First-principles data

According to r2SCAN+rVV10+SOC, AuInLaZn2 (space group I-4m2, No. 119) has a density of states within about 0.4 eV of the Fermi energy of 0.578 states/eV per atom.

At the r²SCAN level, Pt-site Ni (Ni_Pt) (next to 5 Ag and 3 Pt) in Ag5Pt5Sr2 (space group Pmmm, No. 47) (1 in 10) shows a density of states within about 0.4 eV of the Fermi energy of 0.400 states/eV per atom.

According to rev-vdW-DF2, a neutral V vacancy (site 2 of 3) in V3Cr3Mn2 (space group Pmmm) (32-atom cell) has a density of states within about 0.4 eV of the Fermi energy of 0.811 states/eV per atom.

At the GGA-PBEsol level, Sn4Ti6Zr (space group R-3m, No. 166) shows a density of states within about 0.4 eV of the Fermi energy of 1.029 states/eV per atom.

At the DFT-LDA level, InPt9Ti2 (space group P4/mmm, No. 123) shows a density of states within about 0.4 eV of the Fermi energy of 0.423 states/eV per atom.

According to r2SCAN+rVV10+SOC, Ta-site W (W_Ta) in Pt2RuTa (space group P4/mmm, No. 123) (1 in 8) has a density of states within about 0.4 eV of the Fermi energy of 0.509 states/eV per atom.

According to HSE, Cu-site Zn (Zn_Cu) in AlCuRh2 (space group Fm-3m, No. 225) (1 in 8) has a density of states within about 0.4 eV of the Fermi energy of 0.465 states/eV per atom.

According to GGA-PBEsol, Sc-site Bi (Bi_Sc) in SbSc2Se (space group R-3m, No. 166) (1 in 14) has a density of states within about 0.4 eV of the Fermi energy of 0.471 states/eV per atom.

At the HSE level, Yb-site Sc (Sc_Yb) in inverse perovskite OPbYb3 (4.17% Sc) (remark: doubtful) shows a density of states within about 0.4 eV of the Fermi energy of 0.085 states/eV per atom.

At the GGA-PBEsol level, a neutral missing C atom (v_C) in BiC2ZnZr4 (space group P-6m2, No. 187) (32-atom cell) shows a density of states within about 0.4 eV of the Fermi energy of 0.592 states/eV per atom.

According to HISS, antiperovskite AlCSm3 has a density of states within about 0.4 eV of the Fermi energy of 0.399 states/eV per atom, a degree of spin polarisation around EF of -18.23 % and a max. atomic spin moment ms of 4.975 μB.

According to DFT-LDA, MoSe4Ta (space group C2/m, No. 12) has a density of states within about 0.4 eV of the Fermi energy of 0.558 states/eV per atom.

According to r²SCAN, Ru-site Bi (Bi_Ru) in B3Ru2 (space group P63/mmc, No. 194) (1 in 16) has a density of states within about 0.4 eV of the Fermi energy of 0.283 states/eV per atom.

At the r2SCAN+SOC level, Ag-site Mg (Mg_Ag) (site 5 of 5) in Ag4Cu (space group P4/mmm, No. 123) (12.5% Mg) shows a density of states within about 0.4 eV of the Fermi energy of 0.269 states/eV per atom.

At the DFT-LDA level, Co2Ga4Hf3 (space group P3, No. 143) shows a density of states within about 0.4 eV of the Fermi energy of 0.522 states/eV per atom.

At the optB88-vdW level, S substituting for P (8-fold site) in WP2 (space group C2/m) (1 in 24) shows a density of states within about 0.4 eV of the Fermi energy of 0.336 states/eV per atom.

According to TM, Mg3Rh4Ti (space group R-3m, No. 166) has a density of states within about 0.4 eV of the Fermi energy of 0.407 states/eV per atom.

According to r2SCAN+rVV10, ordered NbS0.5Se0.5Te (space group P3m1, No. 156) (remark: doubtful: the cell's symmetry or starting geometry may have kept it from a lower structure) has a density of states within about 0.4 eV of the Fermi energy of 0.678 states/eV per atom.

According to HSE03, neutral antisite Ga on the Ir sublattice (Ga_Ir) (site 3 of 3) in Ca2Ga3Ir4Zn (space group P-4m2, No. 115) (30-atom cell) has a density of states within about 0.4 eV of the Fermi energy of 0.347 states/eV per atom.

According to DFT-LDA, Re2Te12Zr13 (space group Cm, No. 8) (far pair) has a density of states within about 0.4 eV of the Fermi energy of 0.613 states/eV per atom.

At the r2SCAN+SOC level, Ga-site Au (Au_Ga) (site 2 of 3) in Al3Ca2Ga4Zn (space group C222, No. 21) (1 in 12) shows a density of states within about 0.4 eV of the Fermi energy of 0.208 states/eV per atom.

At the MS-PBEl level, Sn substituting for As (site 1 of 2) in In5N2As3 (space group Imm2) (1 in 9) shows a density of states within about 0.4 eV of the Fermi energy of 0.105 states/eV per atom.

According to r2SCAN+D3(BJ), BiIn2O8Ru (space group Cmmm, No. 65) (remark: doubtful: a missing or small moment may come from starting with too little spin, or none) has a density of states within about 0.4 eV of the Fermi energy of 0.194 states/eV per atom, a degree of spin polarisation around EF of 60.64 % and a max. atomic spin moment ms of 0.642 μB.

According to r2SCAN+SOC, Hf2NZr (space group Pnna, No. 52) has a density of states within about 0.4 eV of the Fermi energy of 0.572 states/eV per atom.

According to HSE12, Fe-site Cu (Cu_Fe) (site 3 of 3) in B4Fe3Mn (space group Pmm2, No. 25) (1 in 12) has a density of states within about 0.4 eV of the Fermi energy of 0.202 states/eV per atom, a degree of spin polarisation around EF of -22.87 %, a net spin magnetisation per cell of 35.47 μB and a max. atomic spin moment ms of 2.965 μB.

According to WC, neutral antisite Mg on the Sc sublattice (Mg_Sc) in CMgScY2 (space group P4/mmm, No. 123) (40-atom cell) has a density of states within about 0.4 eV of the Fermi energy of 0.915 states/eV per atom.

According to r²SCAN, neutral antisite C on the N sublattice (C_N) (site 2 of 3) in C3HfN3Nb5 (space group P3m1, No. 156) (48-atom cell) has a density of states within about 0.4 eV of the Fermi energy of 0.319 states/eV per atom.

At the r2SCAN-L level, Ge substituting for As (site 2 of 3) in Sr2MgCu3As4 (space group P-4m2) (1 in 16) shows a density of states within about 0.4 eV of the Fermi energy of 0.186 states/eV per atom.

At the rMS-RPBEl level, a substitutional Se dopant (Se_Te) in Te (tellurium) (space group Pm-3m, No. 221) (1 in 64) shows a density of states within about 0.4 eV of the Fermi energy of 0.588 states/eV per atom.

According to rVV10, a neutral missing Pd atom (v_Pd) (site 4 of 4) in ordered PdTe1.25S0.75 (space group P3m1, No. 156) (36-atom cell) has a density of states within about 0.4 eV of the Fermi energy of 0.520 states/eV per atom.

At the r2SCAN+SOC level, Pt2Rh5 (space group I4/mmm, No. 139) shows a density of states within about 0.4 eV of the Fermi energy of 1.377 states/eV per atom.

At the r²SCAN level, Mg substituting for Ca in CaAu2Al (space group R-3m) (1 in 8) shows a density of states within about 0.4 eV of the Fermi energy of 0.414 states/eV per atom.